With revTPSS, we obtain for stishovite (silicon(IV) oxide) (P4₂/mnm) an energy relative to the C2221 structure of 76.34 meV/atom.